Simulation summary

monoclinic K2CuGaF6 (C2/m, monoclinic) / r2SCAN+D4 / average electron effective mass 0.80 m0
rhombohedral ordered Al2Si0.5Ge1.5O7 (R-3m, rhombohedral) / r2SCAN+D3(BJ) / average electron effective mass 0.33 m0
tetragonal ZrGeO4 (zirconium germanate) (I-4m2, tetragonal) / DFT (r2SCAN) / average electron effective mass 0.59 m0
monoclinic K2MgGeSeS3 (Cm, monoclinic) / vdW-DF2 / average electron effective mass 0.78 m0